Compound, Space group, Case, Method, Ionization potential (semilocal DFT) [eV], Electron affinity (semilocal DFT) [eV]
BaZnO2 (barium zincate), "P3_121, No. 152", (01-12)-oriented surface, r²SCAN, 5.07, 2.22
SrCa2O3, P-3m1, (10-12) surface, r²SCAN, 4.16, 0.21